{"formula": "amorphous InGaZnO4 of low density (5.24 g/cm³)", "case": "Ga atom (neighbours O at 1.82, 1.85 and 1.87 Å; nearest metal Zn at 2.81 Å; 1.49 Å from the defect) with the most spin in its sphere at an O vacancy (charge +1; the missing O was bonded to 1 In, 1 Ga and 1 Zn; nearest metals Ga at 1.5 Å, Zn at 2.0 Å, In at 2.4 Å, Zn at 3.0 Å and In at 3.6 Å)", "xc": "HSE06 on r2SCAN geometries", "remark": "a learned potential made the glass; this form is never the stable one in HSE06", "s-orbital spin population in the atom's PAW sphere [electrons]": 0.085, "np↑ − np↓ within the atomic PAW sphere [electrons]": 0.103, "d component of the site-projected spin magnetisation (PAW sphere) [electrons]": 0.013}